{"compound": "monoclinic Br4Zr", "space_group": "P2/c", "method": "PBE+D3(BJ)", "density [g/cm³]": 4.221, "mean distance to the nearest neighbour [Å]": 2.553, "lattice constant a [Å]": 6.682, "lattice constant b [Å]": 7.806, "lattice constant c [Å]": 6.534, "β of the conventional cell [°]": 108.5, "expt.": "Br4Zr (Pa-3): density = 3.98 g/cm³"}